We ran DFT (r2SCAN) on an In atom (bonded to 5 O at 2.08 to 2.27 Å) (the higher in coupling of 2 such) in amorphous In2O3 (non-defective cell, melt-quench realization 2) (remark: such values missed their lab check, which had only other elements; a learned potential made the glass) and found that its nuclear quadrupole interaction constant C_Q(¹¹⁵In) is 170 MHz and its asymmetry parameter η of the electric field gradient tensor is 0.49.
When an In atom (bonded to 6 O at 2.08 to 2.43 Å) in amorphous InZnO_x (In/Zn = 1/3) (non-defective cell, melt-quench realization 3) is calculated with LAK on r2SCAN geometries (remark: such values missed their lab check, which had only other elements; a learned potential made the glass), the nuclear quadrupole interaction constant C_Q(¹¹⁵In) is 282 MHz.
When an In atom (neighbours O at 2.04, 2.07, 2.13 and 2.14 Å; nearest metal Ga at 3.05 Å; 2.18 Å from the defect) at an O vacancy (charge +2; the missing O was bonded to 1 In, 1 Ga and 1 Zn; nearest metals Ga at 1.8 Å, Zn at 1.8 Å, In at 2.2 Å, Zn at 2.8 Å and Zn at 3.3 Å) in amorphous InGaZnO4 with a low mass density of 5.53 g cm⁻³ is calculated with DFT (r2SCAN) (remark: such values missed their lab check, which had only other elements; a learned potential made the glass), the nuclear quadrupole interaction constant C_Q(¹¹⁵In) is 332 MHz and the asymmetry parameter η of the electric field gradient tensor is 0.56.
When an In atom (bonded to 5 O at 2.10 to 2.15 Å) in amorphous In-Ga-Zn oxide (In:Ga:Zn = 2:1:2) (defect-free, quenched sample 3) is calculated with LAK on r2SCAN geometries (remark: such values missed their lab check, which had only other elements; a learned potential made the glass), the nuclear quadrupole interaction constant C_Q(¹¹⁵In) is 201 MHz.
When an In atom (bonded to 5 O; 2.59 Å from the defect) at interstitial H (charge +1; as a hydroxyl; nearest metals In at 2.6 Å, In at 2.6 Å, Ga at 2.8 Å, In at 2.8 Å and In at 3.2 Å) in amorphous InGaO_x (In/Ga = 3/1) is calculated with HSE06 on r2SCAN geometries (remark: such values missed their lab check, which had only other elements; a learned potential made the glass; includes a lasting rearrangement of the glass), the nuclear quadrupole interaction constant C_Q(¹¹⁵In) is -118 MHz.
We ran HSE06 on r2SCAN geometries on an In atom (bonded to 6 O at 2.10 to 2.65 Å) in a-InGaZnO (In:Ga:Zn = 2:1:1) (non-defective cell, melt-quench realization 6) (remark: such values missed their lab check, which had only other elements; a learned potential made the glass) and found that its nuclear quadrupole interaction constant C_Q(¹¹⁵In) is 270 MHz.
We ran r2SCAN with semicore states on an In atom (bonded to 6 O at 2.12 to 2.39 Å) in a-InGaZnO (In:Ga:Zn = 4:2:3) (non-defective cell, melt-quench realization 4) (remark: such values missed their lab check, which had only other elements; a learned potential made the glass) and found that its nuclear quadrupole interaction constant C_Q(¹¹⁵In) is -187 MHz.
When an In atom (bonded to 5 O; to 6 O without the defect; 3.88 Å from the defect) at an O vacancy (charge +2; the missing O was bonded to 4 In; nearest metals In at 1.8 Å, In at 2.3 Å, In at 2.7 Å, In at 2.7 Å and In at 3.4 Å) in amorphous InZnO_x (In/Zn = 1/1) is calculated with HSE06 on r2SCAN geometries (remark: such values missed their lab check, which had only other elements; a learned potential made the glass; the structure isn't a minimum in HSE06; includes a lasting rearrangement of the glass), the nuclear quadrupole interaction constant C_Q(¹¹⁵In) is -126 MHz.
We ran DFT (r2SCAN) on an In atom (bonded to 6 O; 2.82 Å from the defect) at interstitial H (charge +1; as a hydroxyl; nearest metals Zn at 2.3 Å, In at 2.6 Å, In at 2.8 Å, In at 2.9 Å and Zn at 3.2 Å) in amorphous In-Zn oxide (In:Zn = 1:2) (remark: such values missed their lab check, which had only other elements; a learned potential made the glass) and found that its nuclear quadrupole interaction constant C_Q(¹¹⁵In) is 197 MHz and its asymmetry parameter η of the electric field gradient tensor is 0.31.
When an In atom (bonded to 5 O; 3.44 Å from the defect) at an O vacancy holding one H (charge +1; as H on metal; the missing O was bonded to 3 In; nearest metals In at 2.0 Å, In at 2.2 Å, In at 2.5 Å, Ga at 3.4 Å and In at 3.4 Å) in amorphous InGaO_x (In/Ga = 1/1) is calculated with LAK on r2SCAN geometries (remark: such values missed their lab check, which had only other elements; a learned potential made the glass), the nuclear quadrupole interaction constant C_Q(¹¹⁵In) is 372 MHz.
We ran DFT (r2SCAN) on an In atom (bonded to 6 O at 2.15 to 2.28 Å) in a-InGaZnO (In:Ga:Zn = 3:1:1) (non-defective cell, melt-quench realization 2) (remark: such values missed their lab check, which had only other elements; a learned potential made the glass) and found that its nuclear quadrupole interaction constant C_Q(¹¹⁵In) is -104 MHz and its asymmetry parameter η of the electric field gradient tensor is 0.69.
When an In atom (bonded to 6 O; 3.41 Å from the defect) at an O vacancy holding one H (charge +1; as H on metal; the missing O was bonded to 3 In; nearest metals In at 2.0 Å, In at 2.3 Å, In at 2.4 Å, In at 3.1 Å and In at 3.6 Å) in a-InGaZnO (In:Ga:Zn = 10:1:1) is calculated with HSE06 on r2SCAN geometries (remark: such values missed their lab check, which had only other elements; a learned potential made the glass), the nuclear quadrupole interaction constant C_Q(¹¹⁵In) is -232 MHz.
We ran LAK on r2SCAN geometries on an In atom (bonded to 6 O; 3.15 Å from the defect) at interstitial H (charge +1; as a hydroxyl; nearest metals Zn at 2.3 Å, In at 2.4 Å, In at 2.5 Å, Zn at 2.6 Å and In at 3.0 Å) in a-InGaZnO (In:Ga:Zn = 5:1:6) (remark: such values missed their lab check, which had only other elements; a learned potential made the glass) and found that its nuclear quadrupole interaction constant C_Q(¹¹⁵In) is -148 MHz.
When an In atom (bonded to 5 O at 2.04 to 2.20 Å) (the higher in coupling of 2 such) in a-InGaZnO (In:Ga:Zn = 1:1:2) (non-defective cell, melt-quench realization 5) is calculated with DFT (r2SCAN) (remark: such values missed their lab check, which had only other elements; a learned potential made the glass), the nuclear quadrupole interaction constant C_Q(¹¹⁵In) is 229 MHz and the asymmetry parameter η of the electric field gradient tensor is 0.83.
We ran LAK on r2SCAN geometries on an In atom (bonded to 5 O; 3.39 Å from the defect) at an O vacancy (charge 0; the missing O was bonded to 3 In; nearest metals In at 1.9 Å, In at 2.5 Å, In at 2.5 Å, In at 3.1 Å and In at 3.3 Å) in amorphous InZnO_x (In/Zn = 5/1) (remark: such values missed their lab check, which had only other elements; a learned potential made the glass; it may ionize in a larger cell) and found that its nuclear quadrupole interaction constant C_Q(¹¹⁵In) is -205 MHz.
When an In atom (bonded to 6 O; 2.52 Å from the defect) at an O vacancy holding two H (charge +2; as one H on metal and a hydroxyl; the missing O was bonded to 3 In and 1 Ga; nearest metals In at 2.1 Å, Ga at 2.1 Å, In at 2.4 Å, In at 2.6 Å and In at 3.3 Å) in amorphous InGaO_x (In/Ga = 2/1) is calculated with HSE06 on r2SCAN geometries (remark: such values missed their lab check, which had only other elements; a learned potential made the glass), the nuclear quadrupole interaction constant C_Q(¹¹⁵In) is 114 MHz.
We ran LAK on r2SCAN geometries on an In atom (bonded to 6 O; 3.53 Å from the defect) at an O vacancy (charge +2; the missing O was bonded to 2 In, 1 Ga and 1 Zn; nearest metals Zn at 2.5 Å, In at 2.8 Å, Ga at 2.8 Å, In at 3.3 Å and In at 3.5 Å) in amorphous In-Ga-Zn oxide (In:Ga:Zn = 3:2:1) (remark: such values missed their lab check, which had only other elements; a learned potential made the glass; includes a lasting rearrangement of the glass) and found that its nuclear quadrupole interaction constant C_Q(¹¹⁵In) is 199 MHz.
When an In atom (bonded to 6 O; to 5 O without the defect; 3.58 Å from the defect) at interstitial H (charge -1; as a hydroxyl; nearest metals Ga at 2.3 Å, Ga at 2.5 Å, In at 2.7 Å, Ga at 2.9 Å and In at 3.1 Å) in amorphous InGaO_x (In/Ga = 1/2) is calculated with DFT (r2SCAN) (remark: such values missed their lab check, which had only other elements; a learned potential made the glass; metals trap two of the electrons, and in HSE06 such forms are almost never as stable as charge +1), the nuclear quadrupole interaction constant C_Q(¹¹⁵In) is -282 MHz and the asymmetry parameter η of the electric field gradient tensor is 0.74.
We ran HSE06 on r2SCAN geometries on an In atom (bonded to 5 O at 2.04 to 2.35 Å) in amorphous In-Ga-Zn oxide (In:Ga:Zn = 2:2:1) (defect-free, quenched sample 6) (remark: such values missed their lab check, which had only other elements; a learned potential made the glass) and found that its nuclear quadrupole interaction constant C_Q(¹¹⁵In) is -358 MHz.